DFT results

Nb3Ru5B2 in P4/mbm, r2SCAN structure | r2SCAN + Boltzmann transport with a constant mean free path (remark: this method missed its lab check; so anisotropic that a polycrystal's value can lie far from the mean) | apparent Hall density at T = 295 K based on the magnitude of the average R_H: 0.222 ×10²² cm⁻³
BaNb7O9 in P4/mmm, No. 123, r2SCAN structure | r2SCAN + Boltzmann transport with a constant mean free path (remark: this method missed its lab check; the bands' parts of the mean Hall coefficient nearly cancel, so unequal scattering could change even its sign; so anisotropic that a polycrystal's value can lie far from the mean) | apparent Hall density at T = 295 K based on the magnitude of the average R_H: 4.04 ×10²² cm⁻³ | Hall-effect mobility at 295 K per nm of carrier mean free path: 0.577 cm²/(V s)
L12 Pt3Sc in Pm-3m, No. 221, r2SCAN structure | PBEsol + Boltzmann transport with a constant mean free path (remark: the same calculation in r2SCAN missed its lab check) | apparent Hall density at T = 295 K based on the magnitude of the average R_H: 2.29 ×10²² cm⁻³ | Hall-effect mobility at 295 K per nm of carrier mean free path: 2.65 cm²/(V s)
CPbZr2 MAX phase, r2SCAN structure | r2SCAN + SOC + Boltzmann transport with a constant mean free path (remark: the same calculation in r2SCAN missed its lab check; so anisotropic that a polycrystal's value can lie far from the mean) | apparent Hall density at T = 295 K based on the magnitude of the average R_H: 1.55 ×10²² cm⁻³ | Hall-effect mobility at 295 K per nm of carrier mean free path: 2.72 cm²/(V s)